## TeSeO<sub>6</sub> (R-3)
DFT-r2SCAN results
D<sub>calc</sub>: 6.01 g/cc
E<sub>compound</sub> − E<sub>competing</sub> phases: 180 meV atom⁻¹
cohesive energy (E<sub>coh</sub>): 3.28 eV/atom

## Ba5(O2)4(OH)2 (C2)
DFT-r2SCAN results
D<sub>calc</sub>: 5.24 g/cc
E<sub>compound</sub> − E<sub>competing</sub> phases: 12 meV atom⁻¹
cohesive energy (E<sub>coh</sub>): 4.58 eV/atom

## BaHgGe2Se6 (P1)
r²SCAN+rVV10 results
D<sub>calc</sub>: 5.76 g/cc
E<sub>compound</sub> − E<sub>competing</sub> phases: 3 meV atom⁻¹
cohesive energy (E<sub>coh</sub>): 3.49 eV/atom

## Mn<sub>2</sub>C (Pbcn)
DFT-r2SCAN results
D<sub>calc</sub>: 6.43 g/cc
E<sub>compound</sub> − E<sub>competing</sub> phases: 25 meV atom⁻¹
cohesive energy (E<sub>coh</sub>): 4.74 eV/atom
density of states at the Fermi level: 0.52 per eV per atom

## TiNi<sub>3</sub> (R-3m)
DFT-r2SCAN results
D<sub>calc</sub>: 8.16 g/cc
E<sub>compound</sub> − E<sub>competing</sub> phases: -93 meV atom⁻¹
cohesive energy (E<sub>coh</sub>): 5.12 eV/atom
density of states at the Fermi level: 0.24 per eV per atom

## Cs<sub>2</sub>HgMnCl<sub>6</sub> (Fm-3m)
r²SCAN+U results
D<sub>calc</sub>: 4.28 g/cc

## NaRh<sub>2</sub>O<sub>3</sub>(OH) (P2<sub>1</sub>/m), spin polarization neglected
DFT-r2SCAN results
D<sub>calc</sub>: 6.10 g/cc
cohesive energy (E<sub>coh</sub>): 4.37 eV/atom

## norsethite BaMg(CO<sub>3</sub>)<sub>2</sub> (R-3c)
DFT-r2SCAN results
D<sub>calc</sub>: 3.83 g/cc
E<sub>compound</sub> − E<sub>competing</sub> phases: 1 meV atom⁻¹
cohesive energy (E<sub>coh</sub>): 5.93 eV/atom
measured: BaMg(CO3)2 (norsethite): density = 3.84 g/cm³

## Sm<sub>2</sub>O<sub>2</sub>Te (I4/mmm)
DFT-PBE results
D<sub>calc</sub>: 7.37 g/cc
E<sub>compound</sub> − E<sub>competing</sub> phases: -132 meV atom⁻¹

## Sc<sub>2</sub>Pt<sub>3</sub>Zn (P2<sub>1</sub>/m)
DFT-r2SCAN results
D<sub>calc</sub>: 11.77 g/cc
E<sub>compound</sub> − E<sub>competing</sub> phases: 95 meV atom⁻¹
cohesive energy (E<sub>coh</sub>): 5.47 eV/atom
density of states at the Fermi level: 0.46 per eV per atom

## CsCaBi (P4/nmm)
DFT-PBE results
D<sub>calc</sub>: 4.55 g/cc
E<sub>compound</sub> − E<sub>competing</sub> phases: -109 meV atom⁻¹
cohesive energy (E<sub>coh</sub>): 2.46 eV/atom

## KCuCoO<sub>3</sub> (C2/c)
DFT-r2SCAN results
D<sub>calc</sub>: 4.20 g/cc
cohesive energy (E<sub>coh</sub>): 4.16 eV/atom

## α-LiGaO2 (R-3m)
DFT-r2SCAN results
D<sub>calc</sub>: 5.13 g/cc
E<sub>compound</sub> − E<sub>competing</sub> phases: 38 meV atom⁻¹
cohesive energy (E<sub>coh</sub>): 4.70 eV/atom
measured: LiGaO2 (orthorhombic, point group mm2, Pna21): density = 4.187 g/cm³ (single crystal)

## Eu3Pt2 (R-3)
DFT-r2SCAN results
D<sub>calc</sub>: 10.44 g/cc
cohesive energy (E<sub>coh</sub>): 4.53 eV/atom
density of states at the Fermi level: 0.69 per eV per atom

## Ti2Fe2Ru2SnSb (R-3m)
DFT-r2SCAN results
D<sub>calc</sub>: 9.16 g/cc
E<sub>compound</sub> − E<sub>competing</sub> phases: 122 meV atom⁻¹
cohesive energy (E<sub>coh</sub>): 4.98 eV/atom
density of states at the Fermi level: 0.49 per eV per atom

## NdAlO<sub>2</sub>S (Pmmn)
DFT-PBE results
D<sub>calc</sub>: 4.67 g/cc
E<sub>compound</sub> − E<sub>competing</sub> phases: 164 meV atom⁻¹